Calculated properties

CoSc₂ (I4/mcm, tetragonal) by r2SCAN+rVV10 => atomization energy per atom 4.60 eV/atom